Computed values

| Crystal | Symmetry | Functional | Average volume per atom [A^3/atom] |
|---|---|---|---|
| orthorhombic NiRhO4 | Cmmm | r2SCAN+U | 9.9 |